Simulation summary

Tl<sub>3</sub>CoCl<sub>5</sub> (space group I4/mcm); PBEsol, on the structure from r2SCAN+U, of the electrons alone, at long wavelengths; refractive index in PBEsol: 2.179; birefringence in PBEsol: 0.035